Computed values

1. B2 CoGa (Pm-3m), +1.5% biaxial strain in the (111) plane, other dimensions held: AM05 electronic density of states near the Fermi level (within about 0.2 eV) 0.730 states/eV per atom, avg. Fermi velocity v_F 2.609 10⁵ m/s, E_strained − E_unstrained 7.470 meV/atom, ⟨σ_∥⟩ (tension positive) 6.689 GPa
2. cubic TiOsFeAl (F-43m), (001) in-plane biaxial strain of +1.2%: PBEsol electronic density of states near the Fermi level (within about 0.2 eV) 0.827 states/eV per atom, avg. Fermi velocity v_F 2.631 10⁵ m/s, spin polarization near the Fermi level -56.74 %, maximum site-projected spin moment 0.869 Bohr magnetons, magnetocrystalline anisotropy energy (MAE, easy axis positive) -0.082 meV/atom, E_MCA/V (easy axis positive) -0.987 MJ/m³
3. hexagonal Ca3Hg3As2Sb (P-62m): HSE06 (remark: doubtful) electronic density of states near the Fermi level (within about 0.2 eV) 0.233 states/eV per atom
4. LaPd (Cmcm): HISS electronic density of states near the Fermi level (within about 0.2 eV) 0.575 states/eV per atom, avg. Fermi velocity v_F 5.810 10⁵ m/s
5. tetragonal BaSr4La4 (I4/mmm): PBEsol electronic density of states near the Fermi level (within about 0.2 eV) 1.685 states/eV per atom, G_VRH 9.80 GPa, Young's modulus (Voigt–Reuss–Hill average) 24.87 GPa, C11 34.32 GPa, C12 3.55 GPa, C13 15.28 GPa
6. orthorhombic CrMoB2 (Amm2): HSE06 electronic density of states near the Fermi level (within about 0.2 eV) 0.342 states/eV per atom, avg. Fermi velocity v_F 6.413 10⁵ m/s
7. HfRh5 (Cmmm), +1% biaxial strain in the (001) plane, other dimensions held: HSE06 electronic density of states near the Fermi level (within about 0.2 eV) 0.716 states/eV per atom, E_strained − E_unstrained 5.085 meV/atom, ⟨σ_∥⟩ (tension positive) 5.444 GPa
8. CsCl-type RhIn: r2SCAN+rVV10 electronic density of states near the Fermi level (within about 0.2 eV) 0.580 states/eV per atom, avg. Fermi velocity v_F 3.908 10⁵ m/s
9. Sc5SnS4 (I4/m): WC electronic density of states near the Fermi level (within about 0.2 eV) 0.467 states/eV per atom
10. Cu2InSn (Cmmm): LAK electronic density of states near the Fermi level (within about 0.2 eV) 0.306 states/eV per atom, avg. Fermi velocity v_F 11.14 10⁵ m/s
11. tetragonal AuAl8 (I4/mmm): r2SCAN-L electronic density of states near the Fermi level (within about 0.2 eV) 0.328 states/eV per atom
12. orthorhombic ZrTaPt8 (Cmmm): LDA (remark: doubtful: the k-mesh, or the interpolation on it, may be too coarse) electronic density of states near the Fermi level (within about 0.2 eV) 1.179 states/eV per atom